Simulation summary

- aqueous Ge(GeH3)2(OH)-SiH3 + HF reaction (Ge–Si cleavage, SiGe cluster model), reactants plus 3 explicit H2O, etchant conc. 1 M, direct non-adduct route: r2SCAN-D4/SMD//B3LYP-D4 (remark: this method missed its lab check; the change with temperature is unreliable; ωB97M-V's barriers for Ge and SiGe are far above those from measured etch rates) log₁₀(k_TST/s⁻¹) per bond (80 °C, [etchant] = 1 M) -10.3
- aqueous cleavage of the Si-Si bond of SiF-Si under the dimer of a nine-atom cage cut from Si(100) and capped with H (a cluster model of silicon) by water, in neat water with 3 additional explicit waters, direct route without adduct formation: PBE0-D3(BJ)/SMD//B3LYP-D4 (remark: this method missed its lab check; the change with temperature is unreliable; a structure keeps a stray imaginary mode; the vibrations don't confirm a saddle; a lower path may exist) log10 of the Eyring rate constant per bond (s⁻¹) in pure water at 80 °C -3.1, log10 of the Eyring rate constant per bond (s⁻¹) in pure water at 160 °C -1.8
- wet-etch reaction in which HF in water breaks the Si-Si bond of silicon modeled as a Si(SiH3)F2-SiH3 cluster, no further explicit waters, etchant at 1 mol/L, direct path with no adduct: r2SCAN-D4/SMD//B3LYP-D4 (remark: this method missed its lab check; the change with temperature is unreliable) log₁₀(k_TST/s⁻¹) per bond (80 °C, [etchant] = 1 M) -9.4
- the aqueous cleavage of the Zn-O bond of Zn(OH)(H2O)2-OGa(OH)2(H2O) (a cluster model of an oxide of In, Ga, Zn or Sn, such as IGZO or ITO) by HF2⁻, 3 further explicit waters, etchant at 1 mol/L, a path on which the metal first binds the new group: ωB97M-V/C-PCM//B3LYP-D4 (remark: this method missed its lab check; the change with temperature is unreliable; the metal has fewer neighbors than in many solids, so may react far more easily than its film; the metal may hold too few waters; ωB97M-V's barriers on metals are below measured ones; forms with a further bridge, which can be much lower, were left out) log₁₀(k_TST/s⁻¹) per bond (80 °C, [etchant] = 1 M) 10.3